DFT results

At the PBEsol ΔSCF on r2SCAN geometries level, S on C's site next to a vacancy of C in C (space group Fd-3m) (charge 0, atom: C with 3 C at 1.51 to 1.57 Å and 1 S at 1.95 Å, 1.9 Å from the defect) (remark: such values missed their lab check; one k-point can split like atoms by about 0.3 eV) shows a core-level C 1s binding-energy shift (relative to the perfect crystal) of -0.79 eV.
According to PBEsol ΔSCF on r2SCAN+rVV10 geometries, a C atom (in C2H5; bonded to 2 H and C, and to 3 Ta of the surface) of reacted GaEt3 (split into C2H5Ga (on Ta), C2H5 (on Ta), C2H4 (on Ta) and H (on Ta)) on bare Ta(110) slab (adsorbate coverage of 0.81 per nm²) (remark: not checked against measurements; other products may be lower) has a core-level C 1s binding-energy shift (relative to C bonded to 2 H, C and Ga in gaseous GaEt3, after adding the adsorbate-free surface's work function) of 0.10 eV.